DFT results

one adsorbed nickel atom at a step with a triangular microfacet (B type) on the (0001) surface of osmium / DFT-PBEsol / energy at the step's foot relative to the terrace -0.554 eV
o-phase Hf$_{0.5}$Zr$_{0.5}$O$_{2}$ MIM stack (TiN(111) electrodes, O excess of 5.6 atoms nm⁻²), Hf atom (bonded to 6 O at 2.05 to 2.43 Å and 1 N at 2.09 Å; bonded to the added N; 2.8 Å into the orthorhombic Hf0.5Zr0.5O2 from the electrode's outer plane that the polarization points towards) at N on O's site (1.5 Å outside the electrode's outer plane that the polarization points towards) in a stack / PBEsol ΔSCF on r2SCAN geometries (remark: atoms' shifts narrowly missed their lab check; one small model of the interface; the oxide has a head-to-head domain wall; without the defect, a final state screened by an electron from the metal, up to 1 eV under the poorly screened one; a final state screened by an electron from the metal, up to 1 eV under the poorly screened one; the frozen core made Hf's shifts 21% too large in test molecules) / core-level Hf 4f binding-energy shift (relative to the same atom without the defect) -0.41 eV / initial-state part of the Hf 4f shift (relative to the same atom without the defect) -0.44 eV / final-state (screening) part of the Hf 4f shift (relative to the same atom without the defect) 0.03 eV
α-AlF$_{3}$(01$\bar{1}$2), six-coordinated site, reaction Al* + 3 F* + H2O(g) → Al vacancy + AlF2(OH)(g) + HF(g) at a top Al atom (originally bonded to 6 F), 1.92 nm² cell / r2SCAN+rVV10 (remark: this method missed its lab check on which materials etch) / overall reaction energy per atom removed 6.21 eV
NbAl3 in I4/mmm, Mn migration by the vacancy mechanism, on Al's site, paired with a vacancy of Al / DFT-r2SCAN / Bader charge of Mn (in the lowest state) -0.17 e / magnetic moment of Mn (in the lowest state) 3.67 μB / relaxation volume (in the lowest state) -1.2 Å³ / shortest Mn-Al distance (in the lowest state) 2.69 Å / shortest Mn-Nb distance (in the lowest state) 2.87 Å